Calculated properties

Crystal & Space group & Theory & Remark & net magnetic moment μ [μB per atom] \\
\hline
Fe2 I1 La1 Y1 & P3m1, #156 & PBE & - & 0.4 \\
Lu2 Ni3 Si4 Zn1 & Ibam, #72 & PBE & - & 0.0 \\
Ge2 Li9 & C2/m, #12 & r²SCAN & - & 0.1 \\
As1 Fe1 Mn2 Pd5 & I$\bar{4}$m2, #119 & r²SCAN & - & 0.0 \\
B1 Hf3 Sn3 Zr2 & P6$_{3}$/mcm, #193 & r²SCAN & - & 0.0 \\
beta-gallium sesquiselenide & Cc, #9 & PBE & - & 0.0 \\
Co3 K1 Se6 & Cm, #8 & r²SCAN & - & 0.0 \\
B6 Ni2 O11 & P3$_{1}$21, #152 & r2SCAN+U & the magnetic order is undecided & 0.2 \\